DFT results

r2SCAN gives the H interstitial at SiO2/4H-SiC interfaces on the two polar faces (3.1 Å into a-SiO2 from interface 2 (C-face 4H-SiC(000-1)/SiO2), coordinated by 1 O in charge state +1, by 1 O in charge state -1) (remark: one site in one model; its rebonding leaves an atom further out short of a bond; the H stays a proton, with its electrons on the stack's own atoms; the same calculation in HSE06 missed its lab check) a defect effective U parameter centered on charge state 0 of 1.66 eV.
HISS predicts that interstitial O near the interface of amorphous La2O3 on amorphous SiO2 (4.8 Å into the amorphous SiO2 from interface 2, bonded to 1 O + 1 Si at charge 0, bonded to 2 Si at charge -2) (remark: one site in one model; includes a wider rearrangement of the stack; the defect moves or rebonds away from this site; not converged with the cell's size; its depth differs with its charge; the same calculation in HSE06 missed its lab check) has a defect effective U parameter centered on charge state -1 of -2.12 eV.
TASK gives an Al vacancy near the interface of SiO2 deposited on the polar faces of Al0.25Ga0.75N (d = 3.1 Å from interface 1 on the Al0.25Ga0.75N side, metal-polar Al0.25Ga0.75N (0001) contacting SiO2, 4×N coordination) (remark: one site in one model; includes a wider rearrangement of the stack; not converged with the cell's size; the same calculation in HSE06 missed its lab check) a defect effective U parameter centered on charge state -2 of 0.36 eV.
TASK gives Ga_As near the Al2O3/As-terminated GaAs(001) interface (9.4 Å into the GaAs from interface 2, the lower As-terminated (001) face of GaAs against Al2O3, at a site bonded to 4 Ga) (remark: one site in one model; not converged with the cell's size; the same calculation in HSE06 missed its lab check) a defect effective U parameter centered on charge state +1 of 0.30 eV, a defect effective U parameter centered on charge state 0 of 0.38 eV and a defect effective U parameter centered on charge state -1 of 0.40 eV.
HSE06 gives an interface-adjacent H interstitial in the HfO2/GaAs(110) heterostructure (1.9 Å into the GaAs from interface 2, the lower (110) face of GaAs against HfO2, bonded to 1 As + 1 Ga at charge +1, bonded to 1 Ga at charge -1) (remark: one site in one model; includes a wider rearrangement of the stack; not converged with the cell's size; its depth differs with its charge; this method missed its lab check) a defect effective U parameter centered on charge state 0 of -1.02 eV.
HSE06 gives a missing aluminum atom near the interface of Al0.25Ga0.75N coherently grown on GaN(0001) (interface 1 (Ga-polar (0001) GaN vs Al0.25Ga0.75N), 1.6 Å into Al0.25Ga0.75N, 4 N nearest neighbours) (remark: one site in one model; the defect moves or rebonds away from this site; this method missed its lab check) a defect effective U parameter centered on charge state +3 of 0.93 eV.
TASK gives H interstitial near the o-HfO2(100)/a-SiO2 interface (interface 2, 4.0 Å deep in orthorhombic HfO2, binds 1 O when in charge state +1 and 3 Hf when in charge state -1) (remark: one site in one model; the H stays a proton, with its electrons on the stack's own atoms; the same calculation in HSE06 missed its lab check) a defect effective U parameter centered on charge state 0 of -2.76 eV.
r2SCAN predicts that Ga vacancy near the pseudomorphic Al0.5Ga0.5N/GaN(0001) interface (1.0 Å into the GaN from interface 1 (Ga-face (0001) GaN against Al0.5Ga0.5N), site bonded to 4 N) (remark: one site in one model; the defect moves or rebonds away from this site; includes a wider rearrangement of the stack; a broken-symmetry spin state; the same calculation in HSE06 missed its lab check) has a defect effective U parameter centered on charge state +2 of -0.51 eV.
TASK gives vacant O site near the boundary between HfO2 and GaN(0001) (interface 2, GaN (000-1) (N face)/amorphous HfO2, d = 1.5 Å into the HfO2, site bonded to 3 Hf atoms) (remark: one site in one model; a nearby site is lower; a lower state of another sort isn't counted; the defect moves or rebonds away from this site; a lower structure may be missing; the same calculation in HSE06 missed its lab check) a defect effective U parameter centered on charge state +1 of 2.39 eV.